{"formula": "monoclinic HfO₂", "case": "(F_O + Si_Hf) complex, charge 0, spin 1/2, on the O site with 3 Hf at a mean 2.08 Å, about C1 symmetry, nucleus: O with 3 Hf at 2.09 to 2.16 Å, 2.49 Å from the atom with the most spin", "xc": "hybrid DFT (HSE06)", "principal ¹⁷O hyperfine value (smallest in size) [MHz]": -27.8, "principal ¹⁷O hyperfine value (middle in size) [MHz]": -27.8, "principal ¹⁷O hyperfine value (largest in size) [MHz]": -42.0, "core-polarization part of the isotropic ¹⁷O hyperfine coupling [MHz]": 3.16}
{"formula": "Ir", "sg": "Fm-3m", "case": "cleavage through a sheet of Pd on Ir sites in the (111) plane, 3.91 Pd per nm² or 1 per 4 primitive cells of the plane, neutral cell, cut between atomic planes 2.22 Å apart", "xc": "DFT (r2SCAN)", "remark": "not checked against measurements", "change in the rigid work of separation per Pd atom (from the pure crystal's) [eV]": -0.47, "peak traction (in rigid separation) [GPa]": 39.0, "relative change in the peak traction (from the pure crystal's) [%]": -8.1}
{"formula": "c-In₂O₃", "case": "(Zn_In + Zn_In) complex, -1 charge state, spin-1/2, at In sites with 6 and 6 O neighbors at average distances of 2.18 and 2.19 Å respectively, near-C1 symmetry", "xc": "PBEsol on HSE06 geometries", "remark": "this charge is never the stable one", "net spin on all the In atoms [electrons]": -0.01, "net spin on all the O atoms [electrons]": 0.95, "net spin on all the Zn atoms [electrons]": 0.06}
{"formula": "non-crystalline Al₂SiO₅", "case": "reaction Al-O + HBr → Al-Br + H-O of one molecule with one Al-O bond, bond selected as typical, Al–O distance 1.75 Å, first shell of 4 O for the attacked Al and 3 Al for the leaving O, Al–O–Al angles involving the bond 93°, 146°", "xc": "rev-vdW-DF2 on r2SCAN+rVV10 geometries", "remark": "the same calculation in r2SCAN+rVV10 missed its lab check on reaction energies; a learned potential made the glass; other bonds change too; the search is unsure in glasses with a metal; the molecule splits at another bond first", "reaction energy (from the free gas and the empty glass, negative if favourable) [eV]": 1.32}